Computed values

paramontroseite VO2 in Pnma, +1% biaxial strain in the (001) plane
functional: DFT-PBEsol
net magnetization: 0.33 μ_B/atom